{"compound": "RbBiGeS4", "space_group": "#14", "method": "r2SCAN shifted to the HSE06 gap+SOC", "n(0)": 2.55, "electronic contribution to the dielectric constant": 6.52, "RI at 589 nm": 2.88, "Δn(λ → ∞)": 0.166, "double refraction for 589 nm light": 0.272, "E_onset (direct absorption, α = 1/μm) [eV]": 2.35}
{"compound": "Rb3KAu6S5", "space_group": "#157", "method": "r2SCAN+rVV10 shifted to the HSE06 gap", "n(0)": 2.23, "electronic contribution to the dielectric constant": 4.97, "RI at 589 nm": 2.35, "Δn(λ → ∞)": 0.172, "double refraction for 589 nm light": 0.207, "reciprocal dispersive power": 13}
{"compound": "C13H12CrO5", "space_group": "#2", "method": "r2SCAN+rVV10 shifted to the HSE06 gap", "n(0)": 1.83, "electronic contribution to the dielectric constant": 3.36, "RI at 589 nm": 1.89, "Δn(λ → ∞)": 0.092, "double refraction for 589 nm light": 0.132, "reciprocal dispersive power": 19}
{"compound": "Mn2AtBr3", "space_group": "#164", "method": "r2SCAN+U+rVV10 shifted to the HSE06 gap", "n(0)": 2.06, "electronic contribution to the dielectric constant": 4.23, "RI at 589 nm": 2.12, "Δn(λ → ∞)": 0.033, "double refraction for 589 nm light": 0.038, "reciprocal dispersive power": 22}